BaGe2O3 (space group C2/c) (at 2 GPa) was studied in DFT (r2SCAN), where its median ħω of optical transitions equals 6.110 eV.
SrN6 (space group P21/m) was studied in OFR2, where its median ħω of optical transitions equals 5.616 eV.
ZnV2O6 (zinc metavanadate) (space group C2) was studied in DFT-PBEsol, where its median ħω of optical transitions equals 5.407 eV.
Ag2HgSnS2Se2 (space group C2) was studied in r2SCAN+D3(BJ) (remark: doubtful), where its median ħω of optical transitions equals 3.252 eV.
Pb2Hg4SSe5 (space group P3m1) was studied in DFT (r2SCAN), where its median ħω of optical transitions equals 3.366 eV.
InGa6P4Sb3 (space group Cm) (+1.5% uniaxial strain along [010]) was studied in DFT (r2SCAN), where its median ħω of optical transitions equals 3.791 eV, its strain energy equals 1.686 meV per atom and its uniaxial tensile stress (negative in compression) equals 1.544 GPa.
Cd3GeO4 (space group P1) was studied in HSE06+BSE, where its median ħω of optical transitions equals 4.465 eV.
Within DFT (r2SCAN), InAl4As4Sb (space group I-4m2) (at 2 GPa) is found to have a median ħω of optical transitions of 4.544 eV.
Within MS1, Al6NP4As (space group P3m1) (at 6 GPa) is found to have a median ħω of optical transitions of 5.689 eV.
Sr2GeO4 (strontium orthogermanate) (space group I4/mmm) was studied in DFT-PBEsol, where its median ħω of optical transitions equals 9.200 eV.
orthorhombic caesium lead bromide (-2.4% uniaxial strain along [010]) was studied in DFT-PBEsol, where its median ħω of optical transitions equals 5.739 eV, its strain energy equals 1.322 meV per atom and its uniaxial tensile stress (negative in compression) equals -0.458 GPa.
Within DFT (r2SCAN), Ag2GeSTe2 (space group Cmc21) (-1.6% uniaxial strain along [100]) is found to have a median ħω of optical transitions of 2.844 eV, a strain energy of 0.755 meV per atom and a uniaxial tensile stress (negative in compression) of -0.524 GPa.
AgGaO2 (silver gallate) (space group Pna21) was studied in mBJ, where its median ħω of optical transitions equals 10.07 eV.
Within DFT (r2SCAN), Y4C3 (space group I-43d) (at 1.5 GPa) is found to have a median ħω of optical transitions of 3.033 eV.
Within DFT-PBEsol, fergusonite lutetium orthoniobate (+4.5% biaxial strain in the (001) plane) is found to have a median ħω of optical transitions of 8.068 eV and a strain energy of 16.60 meV per atom.
Within DFT (r2SCAN), CdPb3SSe3 (space group Amm2) (Amm2 order) is found to have a median ħω of optical transitions of 3.204 eV.
Within DFT (LDA), trigonal Se (space group P3121) (+4.5% shear strain between [11-20] and [0001]) is found to have a median ħω of optical transitions of 3.320 eV.
Within rev-vdW-DF2, LuGaCl6 (space group C2) is found to have a median ħω of optical transitions of 8.535 eV.
Ag2Li2TiS4 (space group I-42m) (-2% uniaxial strain along [001]) was studied in DFT-PBEsol, where its median ħω of optical transitions equals 3.997 eV, its strain energy equals 0.830 meV per atom and its uniaxial tensile stress (negative in compression) equals -0.605 GPa.
Within rev-vdW-DF2, HRhS2 (space group Pmn21) is found to have a median ħω of optical transitions of 1.851 eV.
KAgPtF6 (space group P312) was studied in DFT-PBEsol, where its median ħω of optical transitions equals 6.945 eV.
Within DFT-PBEsol, Ga3AlN2P2 (space group Pm) is found to have a median ħω of optical transitions of 4.934 eV.